Q: What does PET-OMAD-S (machine-learned potential) give for Al2AsSb (P3m1) (+2% biaxial strain in the (0001) plane, other dimensions held)?
A: The strain-induced change in total energy is 8.633 meV atom⁻¹ and the average in-plane stress (tensile positive) is 2.556 GPa.

Q: What does WC give for Zn5S3SeTe (Imm2) (-1% biaxial strain in the (001) plane)?
A: The strain-induced change in total energy is 0.973 meV atom⁻¹ and the average in-plane stress (tensile positive) is -0.793 GPa.

Task: estimate the GFN1-xTB (tight binding) result for Ga₂AlPAs₂ (Pm) ((001) plane strained biaxially by +2%, remaining dimensions unchanged).
Answer: strain-induced change in total energy 7.856 meV atom⁻¹ and average in-plane stress (tensile positive) 2.689 GPa

Task: estimate the MACE-MPA-0 (machine-learned potential) result for rock salt CdTe (Fm3̄m) (-3% (001) biaxial strain).
Answer: strain-induced change in total energy 15.26 meV atom⁻¹ and average in-plane stress (tensile positive) -3.047 GPa

Task: estimate the GFN1-xTB (tight binding) result for zinc blende Si₀.₅Ge₀.₅ (F4̄3m) (+2.4% (110) biaxial strain).
Answer: strain-induced change in total energy 11.83 meV atom⁻¹ and average in-plane stress (tensile positive) 3.297 GPa

Task: estimate the r2SCAN+D3(BJ) result for WSeTe (P63mc) (+0.75% biaxial strain in the (0001) plane).
Answer: strain-induced change in total energy 1.547 meV atom⁻¹ and average in-plane stress (tensile positive) 1.433 GPa

Task: estimate the PBEsol result for ordered MgS₀.₅Se₀.₅ (P4̄m2) (uniaxial [001] strain of -1.6%).
Answer: strain-induced change in total energy 0.463 meV atom⁻¹ and uniaxial stress (tension positive) -0.363 GPa

Task: estimate the PET-OMAD-S+D3(BJ) (machine-learned potential) result for alpha-HgI₂ (P4₂/nmc) ((001) plane strained biaxially by +2.4%, remaining dimensions unchanged).
Answer: strain-induced change in total energy 5.529 meV atom⁻¹ and average in-plane stress (tensile positive) 0.939 GPa

Q: What does PBE give for spinel Sn₃N₄ (Fd3̄m) (shear strain of +1.8% between the [110] and [001] directions)?
A: The strain-induced change in total energy is 1.697 meV atom⁻¹ and the τ is 2.232 GPa.

Task: estimate the r2SCAN result for WTiO₄ (Cmmm) (+2% (010) biaxial strain) (remark: doubtful).
Answer: strain-induced change in total energy 16.52 meV atom⁻¹

Q: What does PET-OMAD-S+D3(BJ) (machine-learned potential) give for LiInBr₂I₂ (P2/m) (-1% (100) biaxial strain)?
A: The strain-induced change in total energy is 0.914 meV atom⁻¹ and the average in-plane stress (tensile positive) is -0.549 GPa.

Q: What does PET-MAD-S 1.6 (machine-learned potential) give for MgCuZn (Imma) (+1.6% (001) biaxial strain)?
A: The strain-induced change in total energy is 3.541 meV atom⁻¹ and the average in-plane stress (tensile positive) is 2.311 GPa.

Task: estimate the MACE-MPA-0 (machine-learned potential) result for InGaZnO₄ (R3m) (uniaxially strained by -4.5% along [0001], zero transverse strain).
Answer: strain-induced change in total energy 19.10 meV atom⁻¹ and uniaxial stress (tension positive) -11.47 GPa

Q: What does PBEsol give for ordered In₀.₃₇₅Ga₀.₆₂₅N (Pm) ((001) plane strained biaxially by +1.5%, remaining dimensions unchanged)?
A: The strain-induced change in total energy is 6.490 meV atom⁻¹ and the average in-plane stress (tensile positive) is 5.452 GPa.

Q: What does r2SCAN give for Ta₃VN₄O₄ (Cm) (uniaxial [010] strain of -1.5%)?
A: The strain-induced change in total energy is 2.659 meV atom⁻¹ and the uniaxial stress (tension positive) is -4.149 GPa.

Q: What does PBEsol give for ordered Sc₀.₅In₀.₂₅Al₀.₂₅N (I4̄m2) (-0.8% (100) biaxial strain)?
A: The strain-induced change in total energy is 1.913 meV atom⁻¹ and the average in-plane stress (tensile positive) is -3.394 GPa.

Q: What does EAM (force field) give for Ti2W5 (Fmmm) (+1% uniaxial strain along [100])?
A: The strain-induced change in total energy is 1.437 meV atom⁻¹ and the uniaxial stress (tension positive) is 2.813 GPa.

Q: What does PBE give for ordered Cs₁.₅Rb₀.₅PtCl₆ (P4̄m2) (shear strain of +2.25% between the [001] and [100] directions)?
A: The strain-induced change in total energy is 0.276 meV atom⁻¹ and the τ is 0.122 GPa.

Q: What does PET-OMAD-S (machine-learned potential) give for TiTaSiGe (Pmmm) (uniaxial [100] strain of +1%)?
A: The strain-induced change in total energy is 0.470 meV atom⁻¹ and the uniaxial stress (tension positive) is 0.900 GPa.

Task: estimate the PBE+rVV10L result for Cu₃CoNi₂P₃ (Amm2) ((010) plane strained biaxially by -1.5%, remaining dimensions unchanged) (remark: doubtful: it includes the strain energy of another functional's geometry).
Answer: strain-induced change in total energy 3.145 meV atom⁻¹

Task: estimate the MACE-MPA-0 (machine-learned potential) result for CoZnTe₂ (P3m1) (+1.5% (112̄0) biaxial strain).
Answer: strain-induced change in total energy 2.579 meV atom⁻¹ and average in-plane stress (tensile positive) 1.047 GPa

Q: What does PBEsol give for ordered Sn₀.₅Ge₁.₅SiN₄ (Pm) (shear strain of +4.5% between the [001] and [010] directions)?
A: The strain-induced change in total energy is 5.146 meV atom⁻¹ and the τ is 2.971 GPa.

Task: estimate the PBEsol result for rhombohedral perovskite LaGaO₃ ((0001) plane strained biaxially by +1.5%, remaining dimensions unchanged).
Answer: strain-induced change in total energy 6.616 meV atom⁻¹ and average in-plane stress (tensile positive) 6.224 GPa

Task: estimate the GFN1-xTB (tight binding) result for 2H-SiC (P63mc) (+2% biaxial strain in the (0001) plane).
Answer: strain-induced change in total energy 13.33 meV atom⁻¹ and average in-plane stress (tensile positive) 9.142 GPa